Simulation summary

## YSc₂In₂N₅ (R3m)
DFT-PBE results
hole conductivity effective mass (directional harmonic mean): 0.428 mₑ

## orthorhombic silicon(IV) selenide
rev-vdW-DF2 results
calculated E_gap: 1.4 eV
observed: SiSe2 (phase not stated): band gap = 2.4 eV

## WSiC₂ (P6₃mc)
DFT-PBE results
density of states within about 0.2 eV of the Fermi energy: 0.369 states/eV per atom

## galena (lead sulphide), uniaxial [110] strain of +2%
GW (G0W0@PBE) results
calculated E_gap: 0.5 eV
observed: unstrained PbS (NaCl type, Fm-3m): band gap = 0.42 eV (300 K, direct)

## Na₂W₃O₉ (P-3m1)
DFT-PBE results
density of states within about 0.4 eV of the Fermi energy: 0.164 states/eV per atom

## CoAg (Pm-3m)
EAM (force field) results
remark: without LO-TO splitting
highest phonon wavenumber at q = 0 (without LO–TO splitting): 211 cm-1

## Ti₂IrPdSi₄ (Pm), +3% biaxial strain in (001), no Poisson relaxation
DFT-r2SCAN results
remark: doubtful
total energy per atom referenced to zero strain: 23.35 meV per atom

## MgCdAsCl (P3m1)
PET-OMat-S (machine-learned potential) results
remark: without LO-TO splitting
highest phonon wavenumber at q = 0 (without LO–TO splitting): 296 cm-1